* HfC (space group Fm-3m), tin interstitial (Sn_{i}): RPBE on r2SCAN geometries (remark: not checked against measurements; it pushes an atom of C off its site) dissolution energy of Sn, referenced to bulk Sn 9.73 eV
* sphalerite ZnSe, substitutional iodine on the selenium site (ISe), growth conditions chosen to minimise the dopant's formation energy, chemical potentials of -1.06 eV (I) and -1.7 eV (Se) referenced to the elements: r2SCAN with HSE06 band edges + a hydrogenic model with r2SCAN's band mass (remark: not checked against measurements) ΔEf(q = 0) with the Fermi energy at the VBM 1.42 eV
* reaction Ru(tmm)(CO)3* → Ru(CO)3* + tmm* on Al-terminated RuAl(100) precovered with 5.0 C2H5 per nm², 1.61 nm² cell, tmm: trimethylenemethane: harmonic transition-state theory on RPBE//rev-vdW-DF2 (remark: DFT didn't follow the whole path; may be too fast, as any rise to the separated fragments isn't counted; the reactant is unbound in this method, so this means little) log10 k_fwd (s⁻¹) at 200 °C -31.6, log10 k_fwd (s⁻¹) at 300 °C -24.3, log10 k_fwd (s⁻¹) at 400 °C -19.2
* protonolysis reaction Al(C2H5)3(g) + CH3SH(g) → Al(C2H5)2(CH3S)(g) + C2H6(g): CCSD(T)//ωB97X-D3(BJ) ΔH_rxn at 298 K -124.3 kJ mol⁻¹